| formula | space group | system | theory | remark | result |
|---|---|---|---|---|---|
| rock salt MgO | - | Os dopant on a Mg site (Os_Mg), ground-state configuration in each charge state | DD-r2SCAN | the supercell may bias an open shell's anisotropy; not checked against measurements | lowest eigenvalue of the elastic dipole tensor in charge state +1, with the Fermi level at the VBM (positive for lattice expansion) 2.4 eV; elastic dipole P_mid (intermediate eigenvalue, positive for outward expansion of the crystal), charge +1, EF = VBM 2.4 eV; elastic dipole tensor, max. principal value (q = +1, EF at VBM, > 0 for expansion) 4.0 eV |
| hydroxylated monoclinic HfO2(-111) surface (2.3 terminal OH/nm², 2.3 bridging OH/nm²) | - | surface Hf atom (bonded to 6 O, and to N of the adsorbate; 1.5 Å below the adsorbate-free surface's top heavy atom) beside the adsorbed product of the step O-H* + O-Hf(C5H5)(NMe2)2* → (O)2Hf(C5H5)(NMe2)* + HNMe2 (earlier: HfCp(NMe2)3 binds at O-H and loses NMe2 as HNMe2), adsorbate coverage of 0.76 per nm² | PBEsol ΔSCF on r2SCAN+rVV10 geometries | its lab check passed, but had no case like this; the product may have lower forms; less sure for a transition metal in a compound | XPS chemical shift of Hf 4f7/2 from the substrate component -0.07 eV |
| Te-I | - | P on a lattice site (P_Te) | DD-RSH-CAM | - | nearest-neighbour P–Te distance, charge state -1 2.50 Å; Δr(P) from the lattice site, q = -1 0.07 Å |
| solid Ti(C8H14NO2)2(OiPr)2 (C8H14NO2 has SMILES CCN(CC)C(=O)C=C(C)[O-]) | - | molecular solid in P21/c, primitive cell of 4 formula units, assumed to pack like the corresponding zirconium compound | rev-vdW-DF2 | - | crystal density 1.262 g/cc; unique-axis cell parameter 15.765 Å |
| ZnInGaO4 | R3m | Fe on Ga's site, ordered model, neutral, 5 unpaired electrons, 1e20 defects/cm³ | HSE06 (partly with r2SCAN force constants) + T-matrix and Boltzmann transport | the same calculation in r2SCAN missed its lab check; leaves out scattering by the defect's spin or reorientation; the real, disordered material conducts heat much less well | average phonon-defect relaxation rate 1/τ at 0.5 THz, mass mismatch only 0.00021 ns⁻¹; average phonon-defect relaxation rate 1/τ at 1 THz, mass mismatch only 0.0032 ns⁻¹; average phonon-defect relaxation rate 1/τ at 1.5 THz, mass mismatch only 0.017 ns⁻¹; average phonon-defect relaxation rate 1/τ at 2 THz, mass mismatch only 0.050 ns⁻¹; average phonon-defect relaxation rate 1/τ at 3 THz, mass mismatch only 0.082 ns⁻¹; average phonon-defect relaxation rate 1/τ at 4 THz, mass mismatch only 0.56 ns⁻¹ |
| Cl⁺ + Te + 2e⁻ channel in the electron ionization of gas-phase TeCl | - | - | PBE0-D3(BJ)//ωB97X-D3(BJ) | not checked against measurements | reaction threshold energy from thermochemistry at 0 K 15.70 eV |
| Mo(110) under a methylated silica monolayer that faces it with 4 methyl groups per Si8O12 cell | - | model low-k dielectric | r2SCAN+rVV10 | not checked against measurements; an idealized interface | Wad 0.198 J m⁻² |
| a-SiO2 (4.1 OH/nm²) | - | tetrakis(dimethylamido)hafnium adsorbed on a full inhibitor layer of CF3COOH (bound by CF3COOH + OH* → C2O2F3* + H2O; 3.4 per nm²), less one molecule per cell,, in-plane cell area 1.45 nm², pressure of the gas 10 Pa | transition-state theory on rev-vdW-DF2//r2SCAN+rVV10 | not checked against measurements; one patch of a glass that a learned potential made; the slab has a lower form; with estimated vibrations | log10 of the equilibrium site occupancy (fraction of sites) by the intact molecule at 250 °C, neglecting reactions -10.4 |
| Hf | P63/mmc | Co migration by the vacancy mechanism, on Hf's site, paired with a vacancy of Hf | PBEsol on r2SCAN geometries | not checked against measurements | binding energy of the solute–vacancy pair (positive values mean binding) 0.12 eV |
| beta-N4Si3 | - | interstitial H atom neighboring a vacant N site (H_i–Va_N), charge +1, spin 1/2, on the N site with 3 Si at a mean 1.73 Å, about Cs symmetry, nucleus: N with 3 Si at 1.71 to 1.75 Å, 1.71 Å from the atom with the most spin, mean of 2 alike | PBEsol on HSE06 geometries | this charge is never the stable one | ¹⁴N isotropic hyperfine coupling constant 9.99 MHz; ¹⁴N dipolar HFCC A_dip (A∥ = A_iso + 2A_dip) 1.92 MHz; quadrupolar coupling constant CQ for nitrogen-14 -2.12 MHz; Voronoi spin population of the atom 0.040 electrons |
| cyclo[CH2CH2CH2CH2CH]* → cyclo[CH2CH2CH2CHCH]* + H* on Al/Ir-terminated IrAl(110) | - | - | r2SCAN+rVV10//rev-vdW-DF2 | the same calculation in rev-vdW-DF2 missed its lab check | activation energy from the adsorbed reactant 0.40 eV |
| N at the Σ13 (320)[001] symmetric tilt grain boundary in fcc Cu | - | lowest-energy site, one solute atom per 0.69 nm² | r²SCAN | - | r_min(N–Cu) measured from the solute 1.95 Å; Q_Bader(N solute) -1.22 e; Voronoi cell volume of the N solute 8.2 Å3 |
| native copper oxide, modeled as Cu2O(100) with 5.6 bridging OH groups per nm², versus amorphous SiO2 with 4.1 OH groups per nm² | - | initial uptake of tricarbonyl(trimethylenemethane)ruthenium after the inhibitor aniline (100 Pa; a full layer wherever it stays), gas-phase precursor at a pressure of 10 Pa | transition-state theory on r2SCAN+rVV10 (no better than guessing on published processes) | this method missed its lab check on sticking probabilities; first steps on ideal surfaces, not a film's selectivity; one patch of a glass that a learned potential made; the limits are for a further step that takes 1 s or no time; the reference surface relaxed to a lower form; the slab has a lower form; this approach missed its lab check on selectivity; uptake on oxidised Cu may be too low | lower bound of log10 of the oxidized-Cu-to-SiO2 uptake-rate ratio at 250 °C -31.3; lower bound of log10 of the oxidized-Cu-to-SiO2 uptake-rate ratio at 350 °C -26.1; upper limit of log10 of the uptake rate on oxidised Cu over that on SiO2 at 250 °C -29.8; upper limit of log10 of the uptake rate on oxidised Cu over that on SiO2 at 350 °C -22.8 |
| the gas-phase ion-pair formation e⁻ + SeH(NMe2) → SeH⁻ + NMe2⁺ + e⁻ | - | - | ωB97M-V//ωB97X-D3(BJ) | not checked against measurements; a ground state's spin is unsure; the ion is taken intact, though it has a lower isomer | reaction threshold energy from thermochemistry at 0 K 8.72 eV |
| EtOH adsorbed on amorphous Al2O3 with 7.2 OH per nm² | - | molecular adsorbate, areal density 0.90 nm⁻² | RPA+rSE@PBEsol//r2SCAN+rVV10 | not checked against measurements; one small patch, and a learned potential made the glass; the surface is metastable, as it has a lower form | energy of adsorption, negative when adsorption is favorable -1.13 eV |
| interstitial O solute at the Σ33 (-2 -13 5)/(-3 -3 2) asymmetric grain boundary of bcc Mo, θ = 33.6° | - | site 66 of 90, sorted from most to least stable with an ML potential, 0.72 solute atoms nm⁻² | r²SCAN | - | minimum O–Mo separation 1.96 Å; Bader-analysis charge state of the oxygen solute (negative = electrons gained) -1.27 e; Voronoi cell volume of the O solute 10.1 Å3 |